AsGeSc₂ [Cmcm, no. 63]; r2SCAN; wavelength (dip in reflectance): 650 nm; reflectance (dip in reflectance): 39 %
Ca₃P₄Pd₂ [C2/m, no. 12]; r2SCAN; wavelength (dip in reflectance): 600 nm; reflectance (dip in reflectance): 34 %
Au₂CaGe₂Sr [P-3m1, no. 164]; r2SCAN; wavelength (dip in reflectance): 560 nm; reflectance (dip in reflectance): 46 %
Al₄Ga₂La [Cmmm, no. 65]; r2SCAN; wavelength (dip in reflectance): 410 nm; reflectance (dip in reflectance): 65 %
Ba₄NZn₄ [I4/mmm, no. 139]; r2SCAN; wavelength (dip in reflectance): 590 nm; reflectance (dip in reflectance): 30 %
La₂Pd₃RhSn₄ [P-4m2, no. 115]; r2SCAN; wavelength (dip in reflectance): 450 nm; reflectance (dip in reflectance): 35 %
ZrIn3 [Pm-3m]; r2SCAN; wavelength (dip in reflectance): 660 nm; reflectance (dip in reflectance): 53 %
Y3RuCu2 [P4/mmm]; r2SCAN; wavelength (dip in reflectance): 400 nm; reflectance (dip in reflectance): 31 %
IrTi₄W [P-3m1, no. 164]; r2SCAN; wavelength (dip in reflectance): 410 nm; reflectance (dip in reflectance): 49 %
Ag₄CaPd [F-43m, no. 216]; r2SCAN; wavelength (dip in reflectance): 450 nm; reflectance (dip in reflectance): 47 %
MgPd4Ga3 [R3]; r2SCAN; wavelength (dip in reflectance): 670 nm; reflectance (dip in reflectance): 52 %
Ca₇GeN₂Sn₂ [Cmmm, no. 65]; r2SCAN; wavelength (dip in reflectance): 700 nm; reflectance (dip in reflectance): 35 %
La₆Mg₂₃S [Fm-3m, no. 225]; r2SCAN; wavelength (dip in reflectance): 460 nm; reflectance (dip in reflectance): 57 %
C₃Sn₄Y₁₀ [I4/mmm, no. 139]; r2SCAN; wavelength (dip in reflectance): 400 nm; reflectance (dip in reflectance): 37 %
Heusler Cu₂InY; r2SCAN; wavelength (dip in reflectance): 660 nm; reflectance (dip in reflectance): 47 %
ScTi4N5 [Immm]; r2SCAN; wavelength (dip in reflectance): 460 nm; reflectance (dip in reflectance): 12 %
Au₃BaIn [Cmcm, no. 63]; r2SCAN; wavelength (dip in reflectance): 670 nm; reflectance (dip in reflectance): 65 %
B₂NbTa [Amm2, no. 38]; r2SCAN; wavelength (dip in reflectance): 400 nm; reflectance (dip in reflectance): 41 %
GaPt₂Sc₂ [Immm, no. 71]; r2SCAN; wavelength (dip in reflectance): 410 nm; reflectance (dip in reflectance): 38 %
ScHfZr2As4 [P2/m]; r2SCAN; wavelength (dip in reflectance): 650 nm; reflectance (dip in reflectance): 35 %
NbTa₂W [P4/mmm, no. 123]; r2SCAN; wavelength (dip in reflectance): 560 nm; reflectance (dip in reflectance): 46 %
As₂MgNi₄ [P4₂/mnm, no. 136]; r2SCAN; wavelength (dip in reflectance): 510 nm; reflectance (dip in reflectance): 44 %
B2 AuZn [Pm-3m]; r2SCAN; wavelength (dip in reflectance): 580 nm; reflectance (dip in reflectance): 65 %
Al₅Ba₃ [P6₃/mmc, no. 194]; r2SCAN; wavelength (dip in reflectance): 520 nm; reflectance (dip in reflectance): 50 %
AgLa₃Zn₂ [P4/mmm, no. 123]; r2SCAN; wavelength (dip in reflectance): 570 nm; reflectance (dip in reflectance): 57 %
Al₂InMgSr [Imm2, no. 44]; r2SCAN; wavelength (dip in reflectance): 510 nm; reflectance (dip in reflectance): 55 %
Y2Pd5In [I4mm]; r2SCAN; wavelength (dip in reflectance): 540 nm; reflectance (dip in reflectance): 48 %
Bi₅Ce₃Mn [P6₃/mcm, no. 193]; r2SCAN+rVV10; wavelength (dip in reflectance): 440 nm; reflectance (dip in reflectance): 48 %
Ho₂NiSn₆ [Cmmm, no. 65]; r2SCAN; wavelength (dip in reflectance): 470 nm; reflectance (dip in reflectance): 53 %
NiPtSr₂ [Amm2, no. 38]; r2SCAN; wavelength (dip in reflectance): 530 nm; reflectance (dip in reflectance): 41 %
silver arsenide [Pm-3m, no. 221]; r2SCAN; wavelength (dip in reflectance): 450 nm; reflectance (dip in reflectance): 42 %
Ti6FeS2 [P-62m]; r2SCAN; wavelength (dip in reflectance): 460 nm; reflectance (dip in reflectance): 51 %